Calculated properties

LaAg3AuIn intermetallic (space group #160) was studied in MACE-MPA-0 (machine-learned potential) (remark: doubtful: the cell and its end members may not have kept one structure), where its energy of mixing from LaAg4In and LaAu4In in the F-43m structure equals -19.70 meV/atom.
Within MACE-MPA-0 (machine-learned potential), LaAgAu3In intermetallic (space group #160) (remark: doubtful: the cell and its end members may not have kept one structure) is found to have an energy of mixing from LaAg4In and LaAu4In in the F-43m structure of -19.78 meV/atom.